DFT results

Crystal, Space group, Functional, Result
C7H8CuN4S2, P-1, r²SCAN+rVV10, CBM effective mass 18.00 m0
Bi3Sb2, Cm, r²SCAN+rVV10, average partial charge on bismuth by Bader partitioning 0.15 e; average partial charge on antimony by Bader partitioning -0.23 e
Ni2Zn3, R-3m, r2SCAN meta-GGA, "real part of the relative permittivity at 633 nm -4.3; optical dielectric constant (imaginary part, 633 nm) 14"
BeP2N4, R-3, r2SCAN meta-GGA, 15 component of the elastic stiffness tensor in Voigt notation 0.8 GPa
Co2NiSi2, Pmma, r2SCAN meta-GGA, magnetic moment 0.1 Bohr magnetons per atom
Mg2InSi, P21/m, r2SCAN meta-GGA, imaginary part of the interband dielectric function at 0.5 eV 30; imaginary part of the interband dielectric function at 0.75 eV 27; imaginary part of the interband dielectric function at 1 eV 34; imaginary part of the interband dielectric function at 1.25 eV 34; imaginary part of the interband dielectric function at 1.5 eV 28; imaginary part of the interband dielectric function at 2 eV 34
Ni6SbAs, P4/mmm, r2SCAN meta-GGA, total ms (with SOC) 0.11 μB per formula unit
RbRe2O2F9, P2/c, r²SCAN+rVV10, "in-plane effective electron mass m*e,∥ 24 m0; density of states effective mass for electrons 13 m0; conduction-band effective DOS at 300 K 1.2e+21 per cm³; splitting between the lowest CB and the next like-spin CB 0.00 eV; absolute energy difference between the majority- and minority-spin conduction band edges 0.02 eV; effective mass of holes 24 m0"
wurtzite-derived Zn2PN3, -, r2SCAN meta-GGA, 11 component of the elastic stiffness tensor in Voigt notation 346 GPa; 12 component of the elastic stiffness tensor in Voigt notation 132 GPa; 13 component of the elastic stiffness tensor in Voigt notation 105 GPa; 22 component of the elastic stiffness tensor in Voigt notation 335 GPa; 23 component of the elastic stiffness tensor in Voigt notation 116 GPa; 33 component of the elastic stiffness tensor in Voigt notation 373 GPa
CaAuGaAl, Amm2, r2SCAN meta-GGA, reflectance at a wavelength of 450 nm 58 %; reflectance at a wavelength of 550 nm 56 %; reflectance at a wavelength of 633 nm 56 %; reflectance at a wavelength of 650 nm 55 %
Y2Ni3CuGe4, P-4m2, r2SCAN meta-GGA, "number of electrons in occupied 4d states per Y atom 2.2; yttrium 4d band centre (filled states only, Fermi level at zero) -2.80 eV; number of electrons in occupied 3d states per Ni atom 8.9; nickel 3d band centre (filled states only, Fermi level at zero) -2.21 eV; number of electrons in occupied 3d states per Cu atom 9.7; copper 3d band centre (filled states only, Fermi level at zero) -3.54 eV"
TiNiRhPd, Pmmm, r2SCAN meta-GGA, formation energy -0.6 eV atom⁻¹